- AuInSnSe3 in Cmcm: r2SCAN+SOC (remark: The undoped crystal's own electrons and holes change the coefficient by 10 μV/K or more up to 10¹⁹ per cm³ at 600 K and up to 10¹⁹ at 900 K, and the second set's often at heavier doping and lower temperature too. Those values hang on the gap, and on giving electrons and holes the same relaxation time. r2SCAN usually makes a gap too narrow. HSE06 gives these bands a gap of 0.63 eV) Seebeck coefficient S (undoped, DOS scattering, 300 K) 96 μV K⁻¹, Seebeck coefficient S (undoped, DOS scattering, 600 K) 86 μV K⁻¹, Seebeck coefficient S (undoped, DOS scattering, 900 K) 97 μV K⁻¹
- half-Heusler YPtSb: HSE06+SOC Seebeck coefficient S (undoped, DOS scattering, 300 K) -443 μV K⁻¹, Seebeck coefficient S (undoped, DOS scattering, 600 K) 250 μV K⁻¹, Seebeck coefficient S (undoped, DOS scattering, 900 K) 260 μV K⁻¹
- orthorhombic NbIrSi in Pnma, No. 62: HSE06+SOC Seebeck coefficient S (undoped, DOS scattering, 300 K) 7 μV K⁻¹, Seebeck coefficient S (undoped, DOS scattering, 600 K) -2 μV K⁻¹, Seebeck coefficient S (undoped, DOS scattering, 900 K) -5 μV K⁻¹
- HfS2 in P63/mmc: r2SCAN+SOC (remark: The undoped crystal's own electrons and holes change the coefficient by 10 μV/K or more up to 10¹⁸ per cm³ at 900 K, and the second set's often at heavier doping and lower temperature too. Those values hang on the gap, and on giving electrons and holes the same relaxation time. r2SCAN usually makes a gap too narrow. HSE06 gives these bands a gap of 1.82 eV) Seebeck coefficient S (undoped, DOS scattering, 900 K) -367 μV K⁻¹
- triclinic TeSe3O in P1, No. 1: r2SCAN+SOC (remark: The undoped crystal's own electrons and holes change the coefficient by 10 μV/K or more up to 10¹⁸ per cm³ at 900 K, and the second set's often at heavier doping and lower temperature too. Those values hang on the gap, and on giving electrons and holes the same relaxation time. r2SCAN usually makes a gap too narrow. HSE06 gives these bands a gap of 1.70 eV) Seebeck coefficient S (undoped, DOS scattering, 600 K) 748 μV K⁻¹, Seebeck coefficient S (undoped, DOS scattering, 900 K) 500 μV K⁻¹
- CaAl2C2 in P-3m1: HSE06+SOC Seebeck coefficient S (undoped, DOS scattering, 900 K) -707 μV K⁻¹
- tetragonal Cu2MoSe4 in I-42m, No. 121: HSE06+SOC Seebeck coefficient S (undoped, DOS scattering, 900 K) 664 μV K⁻¹
- tetragonal BaCuSeF in P4/nmm, No. 129: r2SCAN+SOC Seebeck coefficient S (undoped, DOS scattering, 900 K) -912 μV K⁻¹